{"compound": "aqueous-phase deprotonation [Ga(H2O)6]³⁺ → [Ga(OH)(H2O)5]²⁺ + H⁺", "method": "PBE0-D3(BJ)/SMD//B3LYP-D4 with no outer waters and a literature proton hydration energy", "remark": "the same calculation in ωB97M-V/SMD missed its lab check; the method's mean absolute error on like measurements is 4.1 log units", "acid dissociation constant (pKa) at 25 °C": -2.1}
{"compound": "aqueous equilibrium [Cu(C6H5O7)(H2O)3]⁻ ⇌ [Cu(C6H5O7)(OH)(H2O)]²⁻ + H2O + H⁺", "system": "ligand, in any protonation state: citrate", "method": "ωB97M-V/C-PCM//B3LYP-D4 with no outer waters and a literature proton hydration energy", "remark": "the same calculation in ωB97M-V/SMD missed its lab check", "acid dissociation constant (pKa) at 25 °C": 8.2}
{"compound": "dissociation of aqueous [Si(C4H5O6)(OH)3] into H⁺ and [Si(C4H4O6)(OH)3]⁻", "system": "ligand, in any protonation state: L-tartrate", "method": "r²SCAN-D4/SMD//B3LYP-D4 with 12 explicit outer waters", "remark": "the same calculation in ωB97M-V/SMD missed its lab check; the method's mean absolute error on like measurements is 2.6 log units", "acid dissociation constant (pKa) at 25 °C": 3.4}
{"compound": "the aqueous equilibrium [Si(H3SiO4)2(OH)2] ⇌ [Si(H2SiO4)(H3SiO4)(OH)2]⁻ + H⁺", "system": "ligand, in any protonation state: silicate", "method": "ωB97M-V/SMD//B3LYP-D4 with 12 explicit outer waters plus a DLPNO-CCSD(T) correction found without them", "remark": "the same calculation in ωB97M-V/SMD missed its lab check; the method's mean absolute error on like measurements is 1.9 log units", "acid dissociation constant (pKa) at 25 °C": 5.2}
{"compound": "aqueous equilibrium [Fe(C2H7NO)(H2O)5]³⁺ ⇌ [Fe(C2H6NO)(H2O)4]²⁺ + H2O + H⁺", "system": "ligand, in any protonation state: ethanolamine", "method": "PBE0-D3(BJ)/SMD//B3LYP-D4 with no outer waters and a literature proton hydration energy", "remark": "the same calculation in ωB97M-V/SMD missed its lab check; the method's mean absolute error on like measurements is 4.1 log units", "acid dissociation constant (pKa) at 25 °C": -0.9}
{"compound": "reaction [SbCl3(OH)]⁻ + H2O ⇌ [SbCl3(OH)2]²⁻ + H⁺ in aqueous solution", "method": "ωB97M-V/SMD//B3LYP-D4 with 12 explicit outer waters plus a DLPNO-CCSD(T) correction found without them", "remark": "the same calculation in ωB97M-V/SMD missed its lab check; the method's mean absolute error on like measurements is 1.9 log units; a species often fell apart among outer waters", "acid dissociation constant (pKa) at 25 °C": 2.8}
{"compound": "the aqueous equilibrium [Hf(OH)3(H2O)4]⁺ ⇌ [Hf(OH)4(H2O)2] + H2O + H⁺", "method": "DLPNO-CCSD(T)/CBS//B3LYP-D4 plus ωB97M-V/SMD solvation with no outer waters and a literature proton hydration energy", "remark": "the same calculation in ωB97M-V/SMD missed its lab check; the method's mean absolute error on like measurements is 4.4 log units", "acid dissociation constant (pKa) at 25 °C": 1.0}